Computed values

r2SCAN predicts that La6Ru2Zn (C2/m) has an average Bader volume of La of 27.4 Å^3, an average Bader volume of Ru of 26.4 Å^3 and an average Bader volume of Zn of 35.8 Å^3.